Relaxed structures from a DFT study of Be on Si's site in SiC (P63mc); 4H polytype, on the hexagonal site of Si

They can include metastable forms, forms that only their symmetry keeps from distorting, and reference structures, such as a clean host or a free molecule. Many lattices were held, and may come from another functional. Learned potentials proposed many of the starting structures, and made any amorphous part.

A supercell with the defect (1 Be, 80 C and 79 Si atoms, charge -1, net moment 1 μB), relaxed in HSE06:
160
Lattice="-6.1558 10.6622 0 7.6948 -2.6655 -10.0772 -12.3116 -5.3311 0" pbc="T T T"
Si -3.073 -5.328 -10.074
Si -4.613 -2.665 -10.076
Si 1.534 -2.662 -10.075
Si -1.538 2.66 -10.075
Si 1.537 2.659 -10.075
Si -1.534 -2.66 -10.042
Si -0.003 -0.007 -10.039
C -6.156 -5.332 -8.187
C -3.081 -5.331 -8.185
C -7.696 -2.666 -8.187
C -4.618 -2.671 -8.188
C -1.547 -2.666 -8.19
C 1.536 -2.663 -8.187
C 4.616 -2.665 -8.187
C -9.236 0.002 -8.188
C -6.165 -0.001 -8.187
C 0.001 0.007 -8.187
C 3.08 0 -8.186
C -3.212 0.076 -8.243
C -10.774 2.665 -8.187
C -7.693 2.666 -8.187
C -4.619 2.672 -8.187
C -1.534 2.67 -8.186
C 1.537 2.67 -8.185
C -6.156 5.332 -8.188
C -3.077 5.334 -8.187
C 0 5.334 -8.188
Si -4.615 -6.217 -7.559
Si -6.154 -3.556 -7.559
Si -3.052 -3.534 -7.561
Si -0.024 -3.531 -7.564
Si -7.701 -0.891 -7.557
Si 1.509 -0.875 -7.566
Si 4.613 -0.887 -7.56
Si -0.004 1.743 -7.561
Si -9.234 1.778 -7.559
Si -6.155 1.776 -7.557
Si 3.072 1.775 -7.561
Si -7.697 4.448 -7.56
Si -1.538 4.442 -7.558
Si 1.536 4.439 -7.559
Si -4.618 4.451 -7.555
Si -3.086 7.114 -7.56
Si -0.002 7.109 -7.559
Be -1.341 -0.998 -7.472
Si -4.623 -0.906 -7.546
Si -3.061 1.789 -7.544
C -7.697 -6.219 -5.662
C -9.236 -3.554 -5.663
C -6.158 -3.554 -5.663
C -3.08 -3.554 -5.662
C -10.774 -0.888 -5.662
C -7.697 -0.889 -5.662
C -4.619 -0.891 -5.658
C -1.538 -0.888 -5.658
C 1.536 -0.886 -5.664
C -12.313 1.778 -5.662
C -9.234 1.777 -5.663
C -6.156 1.777 -5.662
C -3.077 1.78 -5.658
C -0.001 1.779 -5.661
C -10.774 4.442 -5.662
C -7.696 4.443 -5.663
C -4.619 4.444 -5.661
C -1.541 4.444 -5.662
C -6.16 7.11 -5.664
C -3.081 7.109 -5.663
Si -1.543 -2.635 -5.056
Si -3.048 -0.016 -5.06
Si -0.027 -0.01 -5.055
Si -6.156 -5.33 -5.042
Si -7.696 -2.666 -5.04
Si -4.612 -2.666 -5.041
Si -9.234 0 -5.039
Si -6.152 -0.001 -5.038
Si 3.07 -0.001 -5.043
Si -10.772 2.667 -5.04
Si -7.693 2.668 -5.039
Si -4.614 2.665 -5.038
Si -1.535 2.663 -5.04
Si 1.533 2.663 -5.042
Si -9.233 5.338 -5.042
Si -6.158 5.34 -5.042
Si -3.079 5.333 -5.04
Si 0 5.332 -5.04
Si -4.625 8.002 -5.046
Si -1.542 7.998 -5.043
C -7.695 -2.666 -3.15
C -9.233 -0.001 -3.151
C -3.082 0.002 -3.152
C -13.852 2.664 -3.152
C -7.694 2.664 -3.151
C -12.311 5.331 -3.151
C -9.233 5.33 -3.15
C -6.157 5.331 -3.151
C -4.618 7.997 -3.151
C -9.233 -5.331 -3.15
C -10.772 -2.665 -3.15
C -4.617 -2.666 -3.149
C -12.312 -0.001 -3.15
C -6.157 0 -3.148
C 0.004 0.003 -3.147
C -10.772 2.664 -3.15
C -4.618 2.665 -3.149
C -1.539 2.666 -3.148
C -3.079 5.331 -3.149
C -7.696 7.992 -3.148
Si -10.775 -4.443 -2.52
Si -7.695 -4.442 -2.521
Si -12.31 -1.779 -2.519
Si -9.233 -1.777 -2.517
Si -6.154 -1.777 -2.519
Si -3.074 -1.775 -2.524
Si -13.85 0.888 -2.52
Si -10.769 0.885 -2.518
Si -7.695 0.889 -2.512
Si -4.614 0.887 -2.52
Si -1.538 0.884 -2.524
Si -15.392 3.555 -2.522
Si -12.312 3.554 -2.526
Si -9.229 3.554 -2.518
Si -6.156 3.555 -2.516
Si -3.078 3.553 -2.52
Si -10.77 6.22 -2.52
Si -7.694 6.223 -2.52
Si -4.619 6.221 -2.521
Si -6.16 8.888 -2.524
C -10.77 -4.441 -0.621
C -12.31 -1.777 -0.622
C -9.232 -1.775 -0.627
C -6.155 -1.777 -0.623
C -13.849 0.888 -0.623
C -10.769 0.884 -0.626
C -7.695 0.889 -0.622
C -4.617 0.889 -0.622
C -1.538 0.889 -0.623
C -15.389 3.554 -0.623
C -12.315 3.556 -0.632
C -9.228 3.553 -0.626
C -6.157 3.553 -0.627
C -3.077 3.554 -0.623
C -13.848 6.22 -0.623
C -10.77 6.22 -0.623
C -7.694 6.218 -0.621
C -4.617 6.22 -0.623
C -9.233 8.886 -0.623
C -6.155 8.885 -0.623
Si -7.698 -2.662 -0.001
Si -3.08 0.001 -0.002
Si 0 0 -0.003
Si -13.85 2.664 -0.001
Si -10.763 2.659 -0.017
Si -4.622 2.666 0.001
Si -1.539 2.665 -0.001
Si -15.389 5.332 -0.001
Si -12.309 5.33 -0.002
Si -3.079 5.33 -0.001
Si -10.773 7.997 -0.001
Si -7.696 7.995 -0.003
Si -4.619 7.995 -0.002
